Crystal	Symmetry	Case	Method	Result
trigonal Hg3SiTe2F6	P-3m1	-	DFT-HSE06	calculated band gap 3.38 eV
Ta3SiC2S4	P-3m1	-	r2SCAN+rVV10	width of the hyperbolic range of photon energy 0.89 eV; chroma C* 15; lightness L* 70; redness a* 13; yellowness b* 8; least plasma energy over polarisations 0.17 eV
Tl3GaF6	Fm-3m	-	r2SCAN, of the electrons alone, at long wavelengths	refractive index 1.780; birefringence 0.000
monoclinic PdY2Te6	C2/m	-	r2SCAN+rVV10, from the Fermi surface	mean plasma frequency 1.55 eV
trigonal Ga3Na2N3	P3m1	-	DFT-r2SCAN	volume 15.3 Å³/atom
orthorhombic CrHfB4	Cmmm	-	DFT-PBE	formation energy -0.68 eV/atom
orthorhombic TaGa2Zn2N5	Imm2	temperature: 300, grain: 20	Boltzmann equation in PET-OMAD (on a structure that the potential relaxed and DFT didn't)	free path beyond which half of the heat is carried at 300 K by the Boltzmann equation in a learned potential 149.6 nm; mean lattice thermal conductivity in grains of 20 nm at 300 K by the Boltzmann equation in a learned potential 6.9 W/(m K)
monoclinic Ti2LiNa3O6	C2/c	-	DFT-HSE06	volume 10.3 Å³/atom